Cu3Sn (P63/mmc), dilute Ti solute by r²SCAN (remark: it replaces Cu; with a chemical potential of 0.0 eV for the replaced atom) → heat of solution ΔH_sol from the pure element -0.08 eV
NiNbP (Pnma), dilute solid solution of silicon by r²SCAN (remark: it replaces P; with a chemical potential of -1.51 eV for the replaced atom) → heat of solution ΔH_sol from the pure element -1.19 eV
MnAuSb (F-43m), dilute Si solute by r²SCAN (remark: it replaces Sb; with a chemical potential of 0.0 eV for the replaced atom) → heat of solution ΔH_sol from the pure element 0.02 eV
PtNi3Si4 (P21/m), dilute B-on-Si substitution (BSi) by r²SCAN (remark: with a chemical potential of -0.31 eV for the replaced atom) → heat of solution ΔH_sol from the pure element 0.95 eV
Sc2Rh5ZnB2 (P4/mbm), dilute Si solute by r²SCAN (remark: it replaces Zn; with a chemical potential of -1.38 eV for the replaced atom) → heat of solution ΔH_sol from the pure element -2.73 eV
Td-IrTaTe4, dilute solid solution of strontium by r2SCAN+rVV10 (remark: it replaces Te; with a chemical potential of -0.25 eV for the replaced atom) → heat of solution ΔH_sol from the pure element -1.69 eV
cubic Laves phase Al2La (Fd-3m), dilute solid solution of antimony by r²SCAN (remark: it replaces Al; with a chemical potential of -0.69 eV for the replaced atom) → heat of solution ΔH_sol from the pure element -0.98 eV
WC-type MoP, dilute solid solution of zirconium by r²SCAN (remark: it replaces Mo; with a chemical potential of -1.16 eV for the replaced atom) → heat of solution ΔH_sol from the pure element -1.94 eV
δ-WC, dilute solid solution of copper by r²SCAN (remark: it replaces W; with a chemical potential of -0.35 eV for the replaced atom) → heat of solution ΔH_sol from the pure element 4.23 eV
W7Ti (P4/mmm), dilute solid solution of silicon by r²SCAN (remark: it replaces W; with a chemical potential of -0.03 eV for the replaced atom) → heat of solution ΔH_sol from the pure element 0.43 eV
Bi2In2Y5 (Cmce), dilute solid solution of zirconium by r2SCAN+rVV10 (remark: it replaces Y; with a chemical potential of -0.63 eV for the replaced atom) → heat of solution ΔH_sol from the pure element 0.02 eV
Hf2C (Fd-3m), dilute Si solute by r²SCAN (remark: it replaces C; with a chemical potential of -2.32 eV for the replaced atom) → heat of solution ΔH_sol from the pure element 0.53 eV
CaF2-type CoSi2, dilute solid solution of zirconium by r²SCAN (remark: it replaces Si; with a chemical potential of -0.25 eV for the replaced atom) → heat of solution ΔH_sol from the pure element 0.60 eV
B2 FeCo (Pm-3m), dilute Sn solute by r²SCAN (remark: it replaces Fe; with a chemical potential of -0.43 eV for the replaced atom) → heat of solution ΔH_sol from the pure element 0.66 eV
hexagonal GaPtMn (P63/mmc), dilute solid solution of aluminum by r²SCAN (remark: it replaces Ga; with a chemical potential of -0.45 eV for the replaced atom) → heat of solution ΔH_sol from the pure element -0.98 eV
TiW (Fd-3m), dilute Si solute by r²SCAN (remark: it replaces W; with a chemical potential of -0.11 eV for the replaced atom) → heat of solution ΔH_sol from the pure element -0.95 eV
Bi2MnSr (I4/mmm), dilute solid solution of tin by r2SCAN+rVV10 (remark: it replaces Bi; with a chemical potential of -0.29 eV for the replaced atom) → heat of solution ΔH_sol from the pure element 0.14 eV
WFe2 (P63/mmc), dilute Mn solute by r²SCAN (remark: it replaces W; with a chemical potential of 0.0 eV for the replaced atom) → heat of solution ΔH_sol from the pure element -0.16 eV
D03 Fe3Si, dilute solid solution of chromium by r²SCAN (remark: it replaces Fe; with a chemical potential of -0.13 eV for the replaced atom) → heat of solution ΔH_sol from the pure element 0.01 eV
Pd2Y3Si3 (Cmcm), dilute B-on-Si substitution (BSi) by r²SCAN (remark: with a chemical potential of -1.31 eV for the replaced atom) → heat of solution ΔH_sol from the pure element 0.45 eV
Y2C electride (R-3m), dilute N-on-C substitution (NC) by r2SCAN+rVV10 (remark: with a chemical potential of -1.28 eV for the replaced atom) → heat of solution ΔH_sol from the pure element -3.93 eV
IrBa2O4 (I4/mmm), dilute B-on-O substitution (BO) by r²SCAN (remark: with a chemical potential of -1.77 eV for the replaced atom) → heat of solution ΔH_sol from the pure element 0.06 eV
Sn2Ti6O (P-3m1), dilute solid solution of silicon by r²SCAN (remark: it replaces Sn; with a chemical potential of -1.06 eV for the replaced atom) → heat of solution ΔH_sol from the pure element -1.32 eV
V3GeC (Cmcm), dilute O-on-C substitution (O_C) by r²SCAN (remark: with a chemical potential of -1.16 eV for the replaced atom) → heat of solution ΔH_sol from the pure element -3.33 eV
Ta5N6 (P63/mcm), dilute solid solution of aluminum by r²SCAN (remark: it replaces Ta; with a chemical potential of -1.7 eV for the replaced atom) → heat of solution ΔH_sol from the pure element -2.50 eV
Al3Hf3N (Fd-3m), dilute solid solution of copper by r²SCAN (remark: it replaces Al; with a chemical potential of -0.55 eV for the replaced atom) → heat of solution ΔH_sol from the pure element -0.91 eV
antiperovskite Mn4N (Pm-3m), dilute solid solution of indium by r²SCAN (remark: it replaces Mn; with a chemical potential of -0.04 eV for the replaced atom) → heat of solution ΔH_sol from the pure element 0.03 eV
L21 FeCo2Si, dilute solid solution of strontium by r²SCAN (remark: it replaces Fe; with a chemical potential of -0.68 eV for the replaced atom) → heat of solution ΔH_sol from the pure element 4.10 eV
CrB-type MnB, dilute solid solution of silicon by r²SCAN (remark: it replaces B; with a chemical potential of -0.92 eV for the replaced atom) → heat of solution ΔH_sol from the pure element 0.92 eV
NbAs (I41md), dilute solid solution of sulfur by r²SCAN (remark: it replaces As; with a chemical potential of -1.25 eV for the replaced atom) → heat of solution ΔH_sol from the pure element -1.88 eV
L10 PtCo, dilute solid solution of magnesium by r²SCAN (remark: it replaces Co; with a chemical potential of -0.1 eV for the replaced atom) → heat of solution ΔH_sol from the pure element -1.36 eV
Ti3InN (Pm-3m), dilute Cu solute by r²SCAN (remark: it replaces In; with a chemical potential of -0.47 eV for the replaced atom) → heat of solution ΔH_sol from the pure element -0.07 eV